DFT results

gamma-Li3PO4; r2SCAN shifted to the HSE06 gap; long-wavelength refractive index 1.55; electronic contribution to the dielectric constant 2.41; index of refraction at 589 nm 1.56; optical anisotropy Δn in the long-wavelength limit 0.002; optical birefringence at 589 nm 0.002; Abbe number Vd 86; vs observed: refractive index 1.567 (orthorhombic (S1_2), at 589 nm, greatest principal value)
MnIn2GaO6 in P1, triclinic; r2SCAN+U shifted to the HSE06 gap; long-wavelength refractive index 2.08; electronic contribution to the dielectric constant 4.32; index of refraction at 589 nm 2.15; optical anisotropy Δn in the long-wavelength limit 0.152; optical birefringence at 589 nm 0.172; Abbe number Vd 16
ZnInGaSe3S in P1, triclinic; r2SCAN+rVV10 shifted to the HSE06 gap; long-wavelength refractive index 2.52; electronic contribution to the dielectric constant 6.36; index of refraction at 589 nm 2.72; optical anisotropy Δn in the long-wavelength limit 0.023; optical birefringence at 589 nm 0.040; optical absorption edge at 1 μm⁻¹ (direct transitions only) 2.46 eV
MgSnVF6 in P-31c; r2SCAN+U shifted to the HSE06 gap; long-wavelength refractive index 1.63; electronic contribution to the dielectric constant 2.65; index of refraction at 589 nm 1.66; optical anisotropy Δn in the long-wavelength limit 0.000; optical birefringence at 589 nm 0.000; Abbe number Vd 27
Gd3BiO4Cl4 in Amm2, orthorhombic; r2SCAN shifted to the HSE06 gap; long-wavelength refractive index 2.05; electronic contribution to the dielectric constant 4.20; index of refraction at 589 nm 2.09; optical anisotropy Δn in the long-wavelength limit 0.060; optical birefringence at 589 nm 0.063; Abbe number Vd 38
NaCaInBr4 in Imma, orthorhombic; r2SCAN+rVV10 shifted to the HSE06 gap; long-wavelength refractive index 1.89; electronic contribution to the dielectric constant 3.56; index of refraction at 589 nm 1.96; optical anisotropy Δn in the long-wavelength limit 0.013; optical birefringence at 589 nm 0.018; Abbe number Vd 17
(NH4)2Co[B6O7(OH)6]2·4H2O in P-1, triclinic; r2SCAN+U+rVV10 shifted to the HSE06 gap; long-wavelength refractive index 1.53; electronic contribution to the dielectric constant 2.35; index of refraction at 589 nm 1.54; optical anisotropy Δn in the long-wavelength limit 0.058; optical birefringence at 589 nm 0.059; Abbe number Vd 86
Li2YbGeOS3 in Cm, monoclinic; r2SCAN shifted to the HSE06 gap with spin–orbit coupling; long-wavelength refractive index 2.32; electronic contribution to the dielectric constant 5.37; index of refraction at 589 nm 2.97; optical anisotropy Δn in the long-wavelength limit 0.166; optical birefringence at 589 nm 0.319; optical absorption edge at 1 μm⁻¹ (direct transitions only) 2.07 eV